Au2Zn3 in P-3m1 by r²SCAN+SOC → DOS near EF (about ±0.2 eV) 0.295 states/eV per atom
CuIn in P63/mmc by DFT-PBEsol → DOS near EF (about ±0.2 eV) 0.446 states/eV per atom, mean Fermi speed 10.00 10⁵ m/s
Pt7Ag in Fm-3m by LAK (remark: doubtful) → DOS near EF (about ±0.2 eV) 1.284 states/eV per atom
Ti2GaGe3 in Amm2, +2.4% (001) biaxial strain by mBEEF → DOS near EF (about ±0.2 eV) 0.349 states/eV per atom, average of the two in-plane principal stresses (tension taken as positive) 6.908 GPa
BaPdCuAl in R3m by DFT-PBEsol → DOS near EF (about ±0.2 eV) 0.593 states/eV per atom, mean Fermi speed 4.970 10⁵ m/s, C11 114.7 GPa, C12 58.50 GPa, C13 23.89 GPa, C33 79.33 GPa
AgAl3 in P21/m by DFT-HSE06 (remark: doubtful: the k-mesh, or the interpolation on it, may be too coarse) → DOS near EF (about ±0.2 eV) 0.372 states/eV per atom
In3AlSe6 in R3, +1.5% (0001) biaxial strain by rev-vdW-DF2 → DOS near EF (about ±0.2 eV) 0.137 states/eV per atom
Zr4Mo in C2/m, in the Ta4Mo lattice by DFT-PBEsol → DOS near EF (about ±0.2 eV) 1.151 states/eV per atom, orientationally averaged unscreened plasma frequency 5.575 eV, (ρλ)_avg over directions 7.601 10⁻¹⁶ Ω m²
B2 ruthenium aluminide in Pm-3m, -0.5% (110) biaxial strain by DFT-r2SCAN → DOS near EF (about ±0.2 eV) 0.753 states/eV per atom, mean Fermi speed 5.845 10⁵ m/s, orientationally averaged unscreened plasma frequency 8.022 eV, (ρλ)_avg over directions 5.576 10⁻¹⁶ Ω m², energy relative to the unstrained structure 0.878 meV/atom, average of the two in-plane principal stresses (tension taken as positive) -2.199 GPa
Ba2V2Se2OF2 in I4/mmm by AM05 (remark: not the ground state) → DOS near EF (about ±0.2 eV) 0.524 states/eV per atom, spin polarization around the Fermi energy 26.16 %, highest spin magnetic moment among all atomic sites 1.307 Bohr magnetons
Ti2HfMo2 in R-3m, in the Ti2TaMo2 lattice by DFT (LDA) → DOS near EF (about ±0.2 eV) 1.234 states/eV per atom
SnCuP in P-62m by r²SCAN+rVV10 → DOS near EF (about ±0.2 eV) 0.176 states/eV per atom
ScPt2Al in P63/mmc by DFT-r2SCAN → DOS near EF (about ±0.2 eV) 0.591 states/eV per atom
HfZrAsP in R3m by DFT-PBEsol → DOS near EF (about ±0.2 eV) 0.153 states/eV per atom, mean Fermi speed 3.633 10⁵ m/s, G_VRH 84.35 GPa, Hill Young's modulus EH 211.1 GPa, C11 223.3 GPa, C12 81.58 GPa
Ti3TaIn2 in P4/mmm by DFT-r2SCAN → DOS near EF (about ±0.2 eV) 0.627 states/eV per atom, orientationally averaged unscreened plasma frequency 3.029 eV, intraband plasma energy for polarisation parallel to the basal plane 3.636 eV, c-axis Drude plasma frequency 1.043 eV, (ρλ)_avg over directions 22.14 10⁻¹⁶ Ω m², basal-plane ρλ 15.45 10⁻¹⁶ Ω m²
MgLaCu2Al in I-4m2 by vdW-DF3-opt2 → DOS near EF (about ±0.2 eV) 0.814 states/eV per atom
Nb2CrMn in Fm-3m, +2% uniaxial strain along [001] by HISS → DOS near EF (about ±0.2 eV) 0.500 states/eV per atom, mean Fermi speed 5.858 10⁵ m/s, energy relative to the unstrained structure 7.094 meV/atom, σ (uniaxial, tension positive) 7.840 GPa
SnGe in P-6m2, uniaxial [0001] strain of -2% by DFT-HSE06 → DOS near EF (about ±0.2 eV) 0.019 states/eV per atom
Sc3TaO in Pm-3m by SCAN+rVV10 → DOS near EF (about ±0.2 eV) 1.269 states/eV per atom
CoFePt2 in I-4m2 by PBEsol+SOC (remark: not the ground state) → DOS near EF (about ±0.2 eV) 1.476 states/eV per atom, highest spin magnetic moment among all atomic sites 2.916 Bohr magnetons, maximum magnitude of the site-projected orbital moment 0.062 Bohr magnetons
PdNiGe in P4/nmm, uniaxially strained by +1.5% along [110], zero transverse strain by r²SCAN+rVV10 → DOS near EF (about ±0.2 eV) 0.163 states/eV per atom, energy relative to the unstrained structure 2.547 meV/atom, σ (uniaxial, tension positive) 3.973 GPa
Zr4CB3 in P2/m by DFT-PBEsol → DOS near EF (about ±0.2 eV) 0.425 states/eV per atom, G_VRH 105.2 GPa, Hill Young's modulus EH 264.9 GPa, Poisson's ratio (Hill) 0.260, longitudinal sound velocity vl (polycrystalline) 7.275 km s⁻¹, polycrystalline transverse sound velocity 4.146 km s⁻¹
CoCuPd8 in Cmmm by HSEsol → DOS near EF (about ±0.2 eV) 0.514 states/eV per atom, spin polarization around the Fermi energy -62.05 %, highest spin magnetic moment among all atomic sites 2.519 Bohr magnetons
YScPdZn in Amm2 by DFT (LDA) → DOS near EF (about ±0.2 eV) 0.912 states/eV per atom, mean Fermi speed 2.859 10⁵ m/s